formula  symmetry  case  measured  theory  remark  result
lead iron tantalate (Pb2FeTaO6)  P4/mmm  (001) plane strained biaxially by +2.4%  -  PBEsol  not the ground state  out-of-plane strain normal to (001) -2.855 %
TiSiC2  P3m1  P3m1 ordering, 38% unlike pairs  -  HSEsol  doubtful: it includes the strain energy of another functional's geometry  ΔE vs. P63mc order -35.78 meV atom⁻¹
CsCl-type LuAu  -  (111) biaxial strain, ε∥ = -3%, ε⊥ = 0  -  r2SCAN  -  DOS near EF (about ±0.2 eV) 0.437 states/eV per atom; mean Fermi speed 8.008 10⁵ m/s; ΔE vs. the undeformed cell 33.67 meV atom⁻¹; direction-averaged in-plane stress σip (positive for tension) -8.356 GPa
WFeCu2Sb2  P4mm  ε_[110] = +1.5%, uniaxial  -  PBE  -  maximum atom-resolved spin moment 2.012 μ_B
AlCu  R-3m  -  AlCu (η, C2/m): density 5.31 g/cm³  PBEsol  -  lattice parameter a 2.748 angstrom; c lattice constant 12.21 angstrom; mass density 5.644 g cm⁻³; mean nearest-neighbour distance 2.581 angstrom; shortest Al nearest-neighbour distance 2.581 angstrom; distance from aluminum to the furthest atom in its first coordination sphere 2.748 angstrom
Hf3W3C5  Cm  +1% biaxial strain in the (001) plane  -  r2SCAN+SOC  -  DOS near EF (about ±0.4 eV) 0.354 states/eV per atom
cadmium sulfide (CdS)  P63/mmc  +2% [11-20] uniaxial strain, lateral dimensions fixed  -  MACE-MPA-0+D3(BJ) (machine-learned potential)  -  ΔE vs. the undeformed cell 2.774 meV atom⁻¹; uniaxial normal stress (compression negative) 2.137 GPa
Zn2InAl3O8  R-3m  at 4 GPa  -  PBE  -  average electron effective mass 0.29 m0